DFT results

Formula & System & Theory & Remark & Result \\
\hline
the reaction Ru(C2H5)Cl3* + H* → RuCl3* + C2H6* on Ru(0001) & - & optB88-vdW//rev-vdW-DF2 & this method puts whole depositions too far uphill & reaction energy relative to isolated adsorbed species, without coadsorbate interactions 0.42 eV \\
amorphous multicomponent oxide with In, Ga and Zn cations in a mole ratio of 1:1:4 & Zn atom (neighbours O at 1.92, 2.00 and 2.12 Å; H at 1.63 Å; nearest metal Ga at 2.93 Å; 1.64 Å from the defect) at an O vacancy holding one H (charge -1; as H on metal; the missing O was bonded to 1 In, 1 Ga and 2 Zn; nearest metals Zn at 1.6 Å, In at 1.6 Å, Zn at 2.1 Å, Zn at 2.4 Å and Ga at 2.9 Å) & HSE06 ΔSCF on r2SCAN geometries & not checked against measurements; a learned potential made the glass; it may ionize in a larger cell; metals trap two of the electrons, and in HSE06 such forms are almost never as stable as charge +1; without the cell's charged background, about 0.2 eV higher per unit of positive charge & Zn 2p core-level shift (CLS) from the mean Zn binding energy in the pristine film 0.60 eV \\
hydroxylated (0001) surface of α-Al$_{2}$O$_{3}$ with a bridging OH density of 15.3 nm⁻² & I atom (bonded to Hf; accepting 2 H bonds from O; one of 4 alike) of intact adsorbed HfI4, coverage 0.73 per nm² & r2SCAN on r2SCAN+rVV10 geometries & - & Q$_{Bader}$ of I (ground state) -0.58 e; atoms-in-molecules (AIM) charge on I with the core vacancy present and its charge counted 0.07 e; number of electrons gained by the adsorbate on core-hole formation from Bader analysis, which overestimates the charge transfer 0.17; range of initial-state I 3d5/2 core-level shifts among like atoms (max − min) 0.16 eV \\
intact O$_{2}$ molecule in the interstitial space of amorphous In–Ga–Zn oxide (In/Ga/Zn = 3/2/1) & at a site beside a void where it rests at charge 0 as a triplet O2 molecule, with O bonded to no metal, and O bonded to In at 2.58 Å, Fermi level at the conduction band minimum, against O2 gas & HSE06 hybrid DFT & a learned potential made the glass; not checked against measurements, and a related check on crystals missed; without dispersion; one site in one model & E$_{f}$ (q = 0) 1.20 eV; E$_{f}$ (q = -1) 0.55 eV; E$_{f}$ (q = -2) 0.26 eV \\
gaseous Ir(CO)(PH3) & name: carbonyl(phosphine)iridium & ωB97M-V without VV10//ωB97X-D3(BJ) & not checked against measurements & electronic contribution to the mean static polarizability 13.4 Å^3 \\
Br⁺ fragment ion production via e⁻ + ZrOBr → ZrO + Br⁺ + 2e⁻ in the gas phase & - & CCSD(T)//ωB97X-D3(BJ) & not checked against measurements; some of this molecule's thresholds have a large triples correction; a ground state's spin is unsure & E$_{th}$ (thermochemical, 0 K) 15.75 eV \\
reaction CO* → C* + O* on Al-terminated γ-TiAl(110) & - & r2SCAN+rVV10//rev-vdW-DF2 & the same calculation in rev-vdW-DF2 missed its lab check; the slab's lower magnetic state isn't used & barrier height from the adsorbed reactant to the transition state 0.38 eV; transition-state energy relative to the gas-phase reactant -1.32 eV \\
otherwise H-covered Si(001)-2×1 & band of the bend of GeH bonded to Ge and Si (the lower in wavenumber of 2 such; one mode per cell) at the reacting site after the step GeH3* → GeH* + H2(g) (at the two atoms of one dimer (Ge-GeH3 and Ge-H)), 2.4 nm² cell & rev-vdW-DF2 & not checked against measurements; the product may have lower forms & IR band intensity per simulation cell (electric field along the surface normal) 0.2 km/mol \\
gaseous PtI & name: platinum monoiodide & r2SCAN-D4//ωB97X-D3(BJ) & not checked against measurements; includes a large, rough spin-orbit shift; an electronic state is unsure; probably a little low, as the bonds to iodine come out too short & anion VDE 2.09 eV \\
ZrO$_{2}$ (Pca2₁) doped with C at 6.25% of the cation sublattice & stress-free, one quasi-random Zr30C2O64 cell & DFT (PBEsol) & not checked against measurements & B$_{H}$ 192 GPa; shear modulus (Voigt–Reuss–Hill average) 89 GPa \\
amorphous InGaZnO4 of low density (5.53 g/cm³) & O atom (bonded to 1 In, 1 Ga and 1 Zn; 3.21 Å from the defect) at interstitial H (charge +1; as a hydroxyl; nearest metals Ga at 2.4 Å, In at 2.7 Å, Ga at 2.8 Å, Zn at 2.9 Å and In at 3.5 Å) & HSE06 on r2SCAN geometries & such values missed their lab check; a learned potential made the glass & NQCC C_Q for ¹⁷O 4.68 MHz \\
the second intermediate in the aqueous cleavage of the Ge-S bond of Ge(OH)3-SGeH3 (a cluster model of sulfur-passivated germanium) by HF with H3O⁺ & 3 further explicit waters, etchant at 1 mol/L, its parts already together, associative path; at this point: adduct & ωB97M-V/SMD//B3LYP-D4 & - & WBI of the Ge–S bond to the leaving group 0.41; intrinsic atomic orbital (IAO) charge on the Ge center 1.70 e; IAO partial charge of the leaving sulfur atom -0.19 e; Wiberg bond index of the newly formed Ge–F bond 0.55 \\
dissociative attachment of a free electron to an isolated PdCl molecule producing Pd and Cl⁻ & - & CCSD(T)//ωB97X-D3(BJ) & not checked against measurements & E$_{th}$ (thermochemical, 0 K) -0.66 eV \\
adsorbate-free Cu (111) facet & surface Cu atom (bonded to 9 Cu, and to Al of the adsorbate; 0.1 Å above the adsorbate-free surface's top heavy atom; one of 2 alike) beside intact adsorbed AlBr3, coverage 1.14 per nm² & r2SCAN+rVV10 & - & shortest Cu–Cu bond length 2.48 angstrom; longest Cu–Cu bond length 2.57 angstrom; Cu(surface)-Al(adsorbate) bond distance 2.61 angstrom \\
O vacancy near the interface of the (001) face of monoclinic ZrO$_{2}$ on amorphous SiO$_{2}$ & 1.5 Å into the monoclinic ZrO2 from interface 1, at a site bonded to 3 Zr & TASK & one site in one model; shallow levels aren't counted; includes a wider rearrangement of the stack & lowest-formation-energy charge state at the VBM of monoclinic ZrO$_{2}$ 2 e; defect charge state favoured when the Fermi level sits at the conduction-band minimum of m-ZrO$_{2}$ -1 e \\
an isolated pair of neutral Ni and Ge atoms & lowest electronic state found, relative to the separate atoms & scalar-relativistic LDA & not checked against measurements & V(r = 1.2 Å) 31.18 eV; V(r = 1.3 Å) 17.12 eV; V(r = 1.4 Å) 8.367 eV; V(r = 1.5 Å) 2.911 eV; V(r = 1.6 Å) -0.469 eV; V(r = 1.8 Å) -3.690 eV \\